Calculated properties

formula & space group & system & theory & result \\
\hline
Co3CuAl4 & P4/mmm & -1.2% uniaxial strain along [100] & r2SCAN & c lattice constant 11.73 angstrom; density 6.246 g/cm³; mean NN distance 2.454 angstrom; minimum first-shell distance around Cu 2.552 angstrom; largest Cu–ligand distance in the first coordination shell 3.013 angstrom; mean transverse normal strain 0.362 % \\
CrFe3S6 & R-3 & - & PBEsol+DMFT & computed band gap 0.0 eV \\